Computed values

| Crystal | Case | Method | Remark | Result |
|---|---|---|---|---|
| Si4O5N2/Si(001) interface | N atom (bonded to 3 Si at 1.70 to 1.71 Å; 3.7 Å into the amorphous Si4O5N2 from the interface) in a stack | r2SCAN ΔSCF on HSE06 geometries | atoms' shifts narrowly missed their lab check; one small model of the interface | N 1s core-level shift with respect to the mean binding energy in the a-Si4O5N2 interior 0.03 eV |
| 8-formula-unit SrTiO3 perovskite supercell with 6 Hf substituted for Ti | one special quasirandom structure, stress-free, space group P21 | DD-PBE0 on r2SCAN+rVV10 geometries | not checked against measurements | calculated bandgap energy 4.99 eV |